DFT results

crystal & method & remark & interlayer binding energy [meV/Å^2] & van der Waals gap [Å] & interface dipole [eV] \\
\hline
WSe2 on ZrNI & r2SCAN+rVV10 & - & 16.10 & 3.701 & 0.055 \\
bilayer with ZrSeS on top of PtTe2 & r2SCAN+rVV10 & unreliable, as it has next to no gap & 14.53 & 3.483 & 0.326 \\
Mo0.25W0.75Te2 on PtTeSe & r2SCAN+rVV10 & - & 16.87 & 3.577 & -0.339 \\
InSe on Mo0.5W0.5S2 & r2SCAN+rVV10 & - & 14.42 & 3.454 & 0.015 \\